Simulation summary

PBE0-D3(BJ) predicts that the gas-phase reaction CI3 → CI2 + I has a bond dissociation enthalpy (BDE) at 298 K of 201.0 kJ mol⁻¹ and a ΔS of reaction at T = 298 K and p = 1 bar of 128 J/(mol K).
r2SCAN+rVV10 gives a C dangling bond (backed by three Si) near the interface of SiO2 on the polar faces of 4H-SiC (0.8 Å into the 4H-SiC from interface 2, the C face, (000-1), of 4H-SiC against SiO2, total charge 0, reaction: C-H + HCl → C-Cl + H2) (remark: one path at one site in one model; not checked against measurements) a forward barrier height of 6.13 eV, a reverse activation energy of 3.80 eV and a ΔE = E_final − E_initial of 2.34 eV.
r2SCAN ΔSCF on r2SCAN+rVV10 geometries gives a C atom (in CH3Zn; bonded to 3 H and Zn) of reacted ZnMe2 (split into CH3Zn (on Rh) and CH3 (on Rh)) on pristine Rh(111) (1.01 nm⁻² coverage) (remark: its lab check passed, but had no case like this; other products may be lower; a charge-transfer final state, so the main line may lie higher) a C 1s binding energy (referenced to the Fermi level, calibrated to one measured line) of 282.80 eV.
r2SCAN+rVV10 predicts that atomic O adsorbed on bare monoclinic ZrO2(-111) (coverage 0.75 per nm²) has a shortest bond from adsorbate O to surface Zr of 2.21 angstrom and a shortest O–O adsorbate–surface bond of 1.48 angstrom.
BEEF-vdW on rev-vdW-DF2 geometries gives an ordered monolayer of the phosphonic acid C8H19O3P (R-PO(OH)2 → RPO3* + H2, R = octyl) on bare Au(111) (4.58 molecules per nm², 1 per cell) (remark: this kind of calculation missed its lab check; such changes were mostly too negative; without the herringbone reconstruction) a ΔΦ of 0.28 eV.
binary-encounter-Bethe (BEB) theory on Hartree-Fock orbitals with an ωB97M-V threshold gives gaseous MnH (name: manganese monohydride) (remark: not checked against measurements; Hartree-Fock's electronic state may differ from DFT's; a ground state's spin is unsure) a total electron ionization cross section at 8 eV of 0.234 Å², a total electron ionization cross section at 10 eV of 0.713 Å², a total electron ionization cross section at 12 eV of 1.35 Å², a total electron ionization cross section at 15 eV of 2.22 Å², a total electron ionization cross section at 20 eV of 3.24 Å² and a total electron ionization cross section at 30 eV of 4.30 Å².
PBEsol predicts that a (111) superlattice of perovskite SrTiO3 and SrZrO3 (2 and 2 cation planes in turn, stress-free, space group Pc, pseudocubic axes a ≤ b ≤ c) (remark: the same calculation in PBEsol on the r2SCAN+rVV10 structure missed its lab check) has an electronic dielectric constant along a of 5.37, an ε^∞_bb of 5.40 and a high-frequency relative permittivity parallel to the c axis of 5.40.
PBEsol on r2SCAN geometries gives a single Cu impurity atom in a bond-switched amorphous SiO2 network at ordinary density (charge q = +2, E_F − E_VBM = E_g/2, mean of the per-cell minimum-energy sites) (remark: not checked against measurements; the glass is a bond-switching model) a solution energy relative to bulk Cu of 5.03 eV and a solution energy relative to a free Cu atom of 0.96 eV.